Within DFT (PBEsol), the (010) face of MoNiB2 (space group P2_1/m, monoclinic) (film thickness 6.0 Å) is found to have a surface energy of 3.44 J/m².

Within r2SCAN meta-GGA, Mg substituting for In in Ca2Zn4InGa3 (space group P-4m2) (1 in 4) (remark: doubtful) is found to have a substitution energy of 0.14 eV.